Q: What does DFT-PBEsol give for Hf$_3$Zr$_3$GeSi$_2$ (P$\bar{6}$2m, No. 189) (biaxially strained by +1.5% in the (11$\bar{2}$0) plane, cell otherwise fixed)?
A: The density of electronic states g(E) within roughly 0.2 eV on either side of the Fermi level is 0.602 states/eV per atom, the strain energy per atom is 8.304 meV/atom and the half-trace of the in-plane stress tensor (compression negative) is 4.423 GPa.